Simulation summary

P substituting for Te (site 3 of 3) in MgTe (space group R3m) (1 in 12) was studied in LDA (remark: doubtful), where its cell spin magnetic moment equals 0.458 Bohr magnetons and its max. atomic spin moment ms equals 0.082 Bohr magnetons.

A Ge substitutional on P (site 4 of 5) in In4Al2NP5 (space group Pm) (1 of 10 replaced) was studied in vdW-DF-cx (remark: doubtful: the moment doesn't fit the electron count, so bands are partly filled on this k-mesh), where its cell spin magnetic moment equals 0.689 Bohr magnetons and its max. atomic spin moment ms equals 0.217 Bohr magnetons.

Within r²SCAN+rVV10, a Sn substitutional on Mo in 2H-molybdenum ditelluride (1 of 8 replaced) (remark: doubtful: the moment doesn't fit the electron count, so bands are partly filled on this k-mesh) is found to have a cell spin magnetic moment of 0.667 Bohr magnetons and a max. atomic spin moment ms of 0.178 Bohr magnetons.

A Ru substitutional on W in tetragonal barium tungstate (x_Ru = 10%) was studied in PBEsol, where its cell spin magnetic moment equals 2 Bohr magnetons and its max. atomic spin moment ms equals 0.863 Bohr magnetons.

Within r2SCAN, a neutral As vacancy (site 3 of 7) in InGa4Al2As7 (indium gallium aluminum arsenide) (space group R3m) (periodic cell with 42 atoms) (remark: doubtful: the moment doesn't fit the electron count, so bands are partly filled on this k-mesh) is found to have a cell spin magnetic moment of 0.875 Bohr magnetons and a max. atomic spin moment ms of 0.096 Bohr magnetons.

Within HSE06, Bi substituting for Ge (site 4 of 5) in SnGe5 (space group P63mc) (1 in 40) (remark: doubtful) is found to have a cell spin magnetic moment of 0.495 Bohr magnetons and a max. atomic spin moment ms of 0.025 Bohr magnetons.

Within SOGGA, a Si substitutional on B in HZn2BO4 (space group P21) (x_Si = 25%) is found to have a cell spin magnetic moment of 1 Bohr magnetons and a max. atomic spin moment ms of 0.207 Bohr magnetons.

An O substitutional on F (3-fold site) in Rb3LuF6 (rubidium lutetium fluoride) (space group C2/m) (1 of 18 replaced) was studied in PBEsol, where its cell spin magnetic moment equals 1 Bohr magnetons and its max. atomic spin moment ms equals 0.845 Bohr magnetons.

Within LDA, a W substitutional on Mg in magnesium sesquicarbide (space group C2/m) (1 of 16 replaced) (remark: doubtful: the moment doesn't fit the electron count, so bands are partly filled on this k-mesh) is found to have a cell spin magnetic moment of 0.891 Bohr magnetons and a max. atomic spin moment ms of 0.598 Bohr magnetons.

Within r²SCAN+D3(BJ), a neutral B vacancy in MgB2F8 (space group C2/m) (periodic cell with 33 atoms) is found to have a cell spin magnetic moment of 1 Bohr magnetons and a max. atomic spin moment ms of 0.501 Bohr magnetons.

Within PBEsol, an Ag substitutional on Si in β-yttrium disilicate (1 of 6 replaced) is found to have a cell spin magnetic moment of 1 Bohr magnetons and a max. atomic spin moment ms of 0.227 Bohr magnetons.

Bi substituting for Te (site 1 of 3) in Cd4Hg4S5Te3 (space group Pm) (1 in 6) was studied in PBEsol (remark: doubtful: the moment doesn't fit the electron count, so bands are partly filled on this k-mesh), where its cell spin magnetic moment equals 0.559 Bohr magnetons and its max. atomic spin moment ms equals 0.124 Bohr magnetons.

A Fe substitutional on Li in rhombohedral lithium niobate (space group R3c) (1 of 8 replaced) was studied in r2SCAN, where its cell spin magnetic moment equals 3 Bohr magnetons and its max. atomic spin moment ms equals 3.536 Bohr magnetons.

Within LDA, a P substitutional on S in HfSn3S2Se6 (space group P2/m) (1 of 4 replaced) (remark: doubtful: the moment doesn't fit the electron count, so bands are partly filled on this k-mesh) is found to have a cell spin magnetic moment of 0.552 Bohr magnetons and a max. atomic spin moment ms of 0.135 Bohr magnetons.

Within LDA, a neutral Ga vacancy (site 1 of 3) in In4Ga3Sb7 (indium gallium antimonide) (space group Cm) (periodic cell with 42 atoms) is found to have a cell spin magnetic moment of 0.945 Bohr magnetons and a max. atomic spin moment ms of 0.227 Bohr magnetons.

A Ga substitutional on Pt in Rb3PtH5 (rubidium platinum hydride) (space group P4/mbm) (1 of 4 replaced) was studied in vdW-DF-cx, where its cell spin magnetic moment equals 0.997 Bohr magnetons and its max. atomic spin moment ms equals 0.077 Bohr magnetons.